Calculated properties

Crystal	Symmetry	Case	Theory	Remark	Result
Si2N2O	Cmc21	N on O's site next to O on N's site, charge +1, spin 1/2, about C1 symmetry	r2SCAN on HSE06 geometries	-	N↑ − N↓ summed over all N atoms 0.99 electrons; N↑ − N↓ summed over all O atoms 0.01 electrons; N↑ − N↓ summed over all Si atoms 0.00 electrons
cubic Y2O3	Ia-3, #206	N_O-Si_Y complex, -1 charge state, spin-1/2, at the Y site with 6 O neighbors at an average distance of 2.28 Å, near-C1 symmetry	HSE06 hybrid DFT	this charge is never the stable one	N↑ − N↓ summed over all N atoms 0.00 electrons; N↑ − N↓ summed over all O atoms 0.38 electrons; N↑ − N↓ summed over all Si atoms 0.01 electrons; N↑ − N↓ summed over all Y atoms 0.62 electrons